{"compound": "Sc2Ti3N4", "space_group": "P-3m1", "system": "on the lattice of Sc2Hf3N4", "method": "HSEsol+SOC", "remark": "doubtful", "density of electronic states g(E) within roughly 0.2 eV on either side of the Fermi level [states/eV per atom]": 0.335}
{"compound": "tetragonal VMo2B2", "space_group": "P4/mbm", "method": "DFT-PBEsol", "room-temperature resistivity [uOhm cm]": 23.2}
{"compound": "trigonal In2AlPSb2", "space_group": "P3m1", "method": "DFT (r2SCAN)", "remark": "without LO-TO splitting", "maximum zone-center phonon frequency (no LO-TO splitting) [cm⁻¹]": 412}
{"compound": "Mg2HfZrCu4", "space_group": "P4/mmm", "method": "SCAN", "calculated bandgap [eV]": 0.00}
{"compound": "trigonal HfNbInC", "space_group": "P-3m1", "method": "WC", "density of electronic states g(E) within roughly 0.2 eV on either side of the Fermi level [states/eV per atom]": 0.281}
{"compound": "tetragonal ordered Na0.5Li1.5S", "space_group": "P-4m2", "method": "HSEsol", "calculated smallest valence-to-conduction band gap at the same k-point [eV]": 4.338}
{"compound": "orthorhombic PtPd2", "space_group": "Cmcm", "system": "using the PtNi2 cell parameters", "method": "PET-OMat-S (machine-learned potential)", "remark": "without LO-TO splitting", "maximum zone-center phonon frequency (no LO-TO splitting) [cm⁻¹]": 326}
{"compound": "monoclinic Tl3InP2As2", "space_group": "C2", "method": "DFT-PBEsol", "wavenumber of the lowest-lying optical phonon at the Brillouin zone centre (negative if imaginary) [cm⁻¹]": 33.49}
{"compound": "Ba2ZnO2BrCl", "space_group": "Cm", "method": "DFT (LDA)", "highest Gamma-point phonon wavenumber of the calculated cell [cm⁻¹]": 704.1, "alloy formation enthalpy from the C2/m parent compounds Ba2ZnO2Cl2 and Ba2ZnO2Br2 [meV/atom]": 5.219}
{"compound": "orthorhombic ordered Mg0.25Hg0.75S0.5Te0.5", "space_group": "Amm2", "method": "DFT-PBEsol", "V/N [Å^3/atom]": 29.2}
{"compound": "chalcopyrite BeSiN2", "space_group": "I-42d", "method": "HISS", "remark": "without LO-TO splitting", "maximum zone-center phonon frequency (no LO-TO splitting) [cm⁻¹]": 939}
{"compound": "PbFCl-type SrFI", "system": "using the BaFI cell parameters", "method": "DFT-PBEsol", "static relative permittivity": 14.4}
{"compound": "MgCdZnSe3", "space_group": "P1", "method": "DFT (r2SCAN)", "calculated bandgap [eV]": 1.98}
{"compound": "orthorhombic Ta2AlCo5", "space_group": "C222", "system": "uniaxial [100] strain of +2.4%", "method": "EAM (force field)", "remark": "without LO-TO splitting", "maximum zone-center phonon frequency (no LO-TO splitting) [cm⁻¹]": 340}
{"compound": "CsCd4P2As", "space_group": "P4/mmm", "method": "hybrid DFT (HSE06)", "V/N [Å^3/atom]": 27.3}
{"compound": "orthorhombic HfRh2Zn", "space_group": "Immm", "method": "DFT (r2SCAN)", "V/N [Å^3/atom]": 15.1}